DFT results

Within transition-state theory on r2SCAN+rVV10, the reaction Ru(EtCp)2 → C14H17Ru* + H* (by C-H scission, on the surface's metal atoms; Ru(EtCp)2 = bis(ethylcyclopentadienyl)ruthenium) at a full inhibitor layer of diethyl sulfide (bound by Et2S → C2H5S* + C2H5*; 2.2 per nm²), less one molecule per cell, on clean TiN(100) surface (supercell area 1.78 nm², p_gas = 10 Pa) (remark: not checked against measurements; no saddle was found; the inhibitors move aside, over an unknown barrier; the products lie above the transition state; with estimated vibrations) is found to have a log10 of the reaction probability per collision (250 °C) of -4.3.